Computed values

1. magnesium-doped Hf0.5Zr0.5O2 in the polar Pca2_1 phase, Mg on 3.12% of cation sites with compensating V_O on 1.56% of O sites, film orientation (001), biaxial strain -2%, one Zr16Hf15MgO63 SQS, switching path: uniform, via Pbcm, oxygen through the cation planes: DFT-LDA (remark: not checked against measurements) ΔEsw (switching barrier) 127.1 meV per formula unit, reaction energy of polarization switching, E_final − E_initial, without dopant rearrangement 0.6 meV per formula unit, spontaneous polarization Ps (half the switched charge along c) 66.1 μC/cm²
2. magnesium-doped ZrO2 in the polar Pca2_1 phase, Mg on 3.12% of cation sites with compensating V_O on 1.56% of O sites, film orientation (001), biaxial strain -3%, one Zr31MgO63 SQS, switching path: uniform, via Pbcm, oxygen through the cation planes: r2SCAN meta-GGA (remark: not checked against measurements) ΔEsw (switching barrier) 98.5 meV per formula unit, reaction energy of polarization switching, E_final − E_initial, without dopant rearrangement -0.1 meV per formula unit, spontaneous polarization Ps (half the switched charge along c) 63.6 μC/cm²
3. erbium-doped Hf0.5Zr0.5O2 in the polar Pca2_1 phase, Er on 6.25% of cation sites with compensating V_O on 1.56% of O sites, unstressed, one Hf15Zr15Er2O63 SQS, uniform polarization inversion, polar → tetragonal → reversed polar: r2SCAN meta-GGA (remark: not checked against measurements) ΔEsw (switching barrier) 47.1 meV per formula unit, reaction energy of polarization switching, E_final − E_initial, without dopant rearrangement 14.5 meV per formula unit, spontaneous polarization Ps (half the switched charge along c) 47.4 μC/cm²
4. B-substituted wurtzite Al0.75Sc0.25N (8.33% cation-site substitution), (0001) layer under equibiaxial strain of -1%, one Al32Sc12B4N48 special quasi-random cell, domain-wall-free polarity inversion through the h-BN-like layered structure: HSE06 on r2SCAN+rVV10 geometries (remark: not checked against measurements) ΔEsw (switching barrier) 256.8 meV per formula unit
5. Y-substituted wurtzite GaN (33.3% cation-site substitution), 0 GPa, one Ga32Y16N48 quasirandom supercell, lowest of the unconstrained ferroelectric switching paths found, 48 formula units: HSE06 on r2SCAN+rVV10 geometries (remark: not checked against measurements) ΔEsw (switching barrier) 45.5 meV per formula unit
6. Ca/Hf co-substituted wurtzite AlN with cation-site fractions of 8.33% Ca and 8.33% Hf, σ = 0, Al40Ca4Hf4N48 SQS (one configuration), homogeneous P reversal, wurtzite → h-BN-like → inverted wurtzite: DFT (PBEsol) (remark: not checked against measurements) ΔEsw (switching barrier) 151.7 meV per formula unit, reaction energy of polarization switching, E_final − E_initial, without dopant rearrangement 14.8 meV per formula unit, spontaneous polarization Ps (half the switched charge along c) 121.3 μC/cm²
7. yttrium-doped HfO2 in the polar Pca2_1 phase, Y on 12.5% of cation sites with compensating V_O on 3.12% of O sites, 0 GPa, one Hf28Y4O62 quasirandom supercell, lowest of the unconstrained ferroelectric switching paths found, 32 formula units: HSE06 on r2SCAN+rVV10 geometries (remark: not checked against measurements; its saddle is one of uniform reversal) ΔEsw (switching barrier) 32.6 meV per formula unit
8. La-substituted wurtzite GaN (33.3% cation-site substitution), (0001) epitaxial film, +1% biaxial strain, alloy modeled by one Ga32La16N48 SQS, polarization reversal of 48 formula units along the lowest path found without constraints: DFT-LDA (remark: not checked against measurements; the path passes a structure below both polar states) ΔEsw (switching barrier) 24.5 meV per formula unit
9. Mg-substituted wurtzite ZnO (66.7% cation-site substitution), (0001) epitaxial film, +1% biaxial strain, alloy modeled by one Mg32Zn16O48 SQS, polarization reversal of 48 formula units along the lowest path found without constraints: DFT-LDA (remark: not checked against measurements) ΔEsw (switching barrier) 52.0 meV per formula unit
10. zinc-doped ZrO2 in the polar Pca2_1 phase, Zn on 6.25% of cation sites with compensating V_O on 3.12% of O sites, 0 GPa, one Zr30Zn2O62 quasirandom supercell, lowest of the unconstrained ferroelectric switching paths found, 32 formula units: r2SCAN meta-GGA (remark: not checked against measurements) ΔEsw (switching barrier) 8.3 meV per formula unit
11. silicon-doped HfO2 in the polar Pca2_1 phase, Si on 3.12% of cation sites, unstressed, one Hf31SiO64 SQS, uniform polarization inversion, polar → tetragonal → reversed polar: DFT-LDA (remark: not checked against measurements) ΔEsw (switching barrier) 42.2 meV per formula unit, reaction energy of polarization switching, E_final − E_initial, without dopant rearrangement 0.2 meV per formula unit, spontaneous polarization Ps (half the switched charge along c) 52.3 μC/cm²
12. ZrO2 in the polar orthorhombic Pca2_1 structure with Al replacing 6.25% and Ce replacing 3.12% of the cations, charge-balanced by vacancies on 1.56% of the O sites, 0 GPa, one Zr29Al2CeO63 quasirandom supercell, lowest of the unconstrained ferroelectric switching paths found, 32 formula units: r2SCAN meta-GGA (remark: not checked against measurements) ΔEsw (switching barrier) 14.9 meV per formula unit